Calculated properties

## Co3Al4 [I4/mmm], +1.5% biaxial strain in the (001) plane, other dimensions held
DFT (PBEsol) results
mean nearest-neighbour distance: 2.448 Å
minimum first-shell coordination distance d_min of Co: 2.395 Å
longest Co bond length in the first coordination shell: 3.036 Å

## ScMnSe3 [Pnma]
PBEsol+DMFT results
maximum PM-phase persistent d-shell moment: 4.154 μB
max. instantaneous d moment: 4.264 μB